InAlO3 in R3c (-3% (10-10) biaxial strain, out-of-plane dimension fixed) was studied in DFT (r2SCAN) (remark: without LO-TO splitting), where its ω_max(Γ) equals 765 cm^-1.

RhNi3 in Pmmn was studied in DFT (r2SCAN), where its calculated band gap equals 0.00 eV.

ScZr2In3 in Cmmm (under biaxial strain of -2.4% in the (010) plane) was studied in MACE-MPA-0 (machine-learned potential), where its mean atomic volume equals 21.8 Å³ per atom.

OsTlI6 in R-3m was studied in DFT (r2SCAN) (remark: doubtful: it includes the strain energy of another functional's geometry), where its formation energy equals -0.25 eV/atom.

Within mBEEF, Fe2Pd3Ni3 in Pmmm (under biaxial strain of -2% in the (001) plane) is found to have a DOS near EF (about ±0.2 eV) of 0.584 states/eV per atom, a spin polarisation in the vicinity of the Fermi level of -55.97 % and a highest spin moment of any atom of 3.337 μB.

Within hybrid DFT (HSE06), Mn2Co3PtNi2 in Pmm2 (remark: doubtful: it relaxed to a cell whose proportions differ from the given one's by over 8%) is found to have a DOS near EF (about ±0.2 eV) of 0.207 states/eV per atom, a spin polarisation in the vicinity of the Fermi level of -4.61 % and a highest spin moment of any atom of 4.149 μB.

Sc3Hf2N4 in R-3m (+1% strain applied along the [0001] axis) was studied in hybrid DFT (HSE06), where its DOS near EF (about ±0.2 eV) equals 0.241 states/eV per atom, its total energy per atom referenced to zero strain equals 1.182 meV per atom and its tension-positive uniaxial stress equals 2.934 GPa.

Mg2NiAu3Zn10 in Cm was studied in hybrid DFT (HSE06) (remark: doubtful: it includes the strain energy of another functional's geometry), where its formation energy equals -0.19 eV/atom.

BaYFe4P4 in P4/mmm (at 3 GPa) was studied in hybrid DFT (HSE06), where its calculated band gap equals 0.00 eV.

InAlSe2 in I-42d was studied in DFT (PBEsol), where its mean atomic volume equals 26.4 Å³ per atom.

RbKMg2BiSb in Aem2 was studied in optPBE-vdW, where its mean atomic volume equals 34.4 Å³ per atom.

A15 niobium stannide (+2.4% strain along [001], no Poisson relaxation) was studied in DFT (PBEsol), where its DOS near EF (about ±0.2 eV) equals 1.300 states/eV per atom, its total energy per atom referenced to zero strain equals 4.826 meV per atom and its tension-positive uniaxial stress equals 5.008 GPa.

MnRhTe in F-43m was studied in PBEsol+DMFT, where its calculated band gap equals 0.00 eV.

Within HSE06+D3, Al2Si4Se11 in P-1 (remark: doubtful: the result may have an error that comes from the set-up or the analysis) is found to have an average distance from the Se site to its first coordination shell of 2.391 angstrom.

Within DFT (PBEsol), VRuCoNi in Pmmm (lattice parameters set to VRuCoPt values) is found to have a DOS near EF (about ±0.2 eV) of 1.014 states/eV per atom, an average Fermi velocity of 2.589 10⁵ m/s, a spin polarisation in the vicinity of the Fermi level of -16.98 %, an arithmetic mean of the Voigt and Reuss shear moduli of 97.16 GPa, an aggregate Young's modulus Y (VRH) of 240.6 GPa and a highest spin moment of any atom of 1.131 μB.

In6PBi2Sb3 in Cm (+3% uniaxial strain along [001], other dimensions held) was studied in MS1, where its DOS near EF (about ±0.4 eV) equals 0.098 states/eV per atom.